Simulation summary

## Sr8As5Br (I-4)
r2SCAN+rVV10 results
nearest neighbours (Sr–As): 3.06 Å
nearest neighbours (Sr–Br): 3.24 Å

## C22H14O3 (P-1)
r2SCAN+rVV10 results
nearest neighbours (C–H): 1.08 Å
nearest neighbours (C–O): 1.22 Å
nearest neighbours (C–C): 1.36 Å

## K2NaMoO3F3 (P4_2nm)
r2SCAN results
nearest neighbours (Mo–O): 1.74 Å
nearest neighbours (Mo–F): 1.98 Å
nearest neighbours (Na–F): 2.18 Å
nearest neighbours (K–O): 2.81 Å

## Sr2NiAsO6 (Fm-3m)
r2SCAN+U results
nearest neighbours (As–O): 1.82 Å
nearest neighbours (Ni–O): 2.04 Å
nearest neighbours (Sr–O): 2.74 Å

## Ba4SrCa (P2/m)
r2SCAN results
nearest neighbours (Ba–Ba): 4.12 Å
nearest neighbours (Ba–Ca): 4.22 Å
nearest neighbours (Sr–Sr): 4.25 Å

## UH2Te (Pmmn)
r2SCAN results
nearest neighbours (U–H): 2.21 Å
nearest neighbours (H–Te): 2.82 Å

## AuAsSe (P1)
r2SCAN results
nearest neighbours (As–Se): 2.45 Å
nearest neighbours (Au–As): 2.46 Å

## Cs2PdCdH6 (Fm-3m)
r2SCAN results
nearest neighbours (Pd–H): 1.64 Å
nearest neighbours (Cd–H): 2.86 Å
nearest neighbours (Cs–H): 3.24 Å

## Tl3Sr2US6 (C2/m)
r2SCAN+rVV10 results
nearest neighbours (U–S): 2.62 Å
nearest neighbours (Sr–S): 2.96 Å
nearest neighbours (Tl–S): 3.12 Å

## Co5Ni4Pt (P1)
r2SCAN results
nearest neighbours (Co–Ni): 2.41 Å
nearest neighbours (Co–Co): 2.43 Å
nearest neighbours (Ni–Pt): 2.52 Å

## Au4BrCl3 (Cmm2)
r2SCAN+rVV10 results
nearest neighbours (Au–Cl): 2.33 Å
nearest neighbours (Au–Br): 2.46 Å

## CH6N5NaO3 (C2/c)
r2SCAN+rVV10 results
nearest neighbours (O–H): 0.97 Å
nearest neighbours (N–H): 1.02 Å
nearest neighbours (N–N): 1.30 Å
nearest neighbours (O–N): 1.32 Å
nearest neighbours (C–N): 1.33 Å
nearest neighbours (Na–O): 2.32 Å

## Ca2Ni5Zn12 (R-3m)
r2SCAN results
nearest neighbours (Ni–Zn): 2.46 Å
nearest neighbours (Ni–Ni): 2.48 Å
nearest neighbours (Ca–Ni): 2.98 Å

## Sr3Sc2In9 (Immm)
r2SCAN results
nearest neighbours (In–In): 2.92 Å
nearest neighbours (Sc–In): 3.08 Å
nearest neighbours (Sr–In): 3.47 Å

## NbNiRh (Amm2)
r2SCAN results
nearest neighbours (Nb–Ni): 2.58 Å
nearest neighbours (Nb–Rh): 2.64 Å
nearest neighbours (Ni–Rh): 2.64 Å

## ZrMnGe (P4/nmm)
r2SCAN results
nearest neighbours (Mn–Ge): 2.62 Å
nearest neighbours (Zr–Ge): 2.81 Å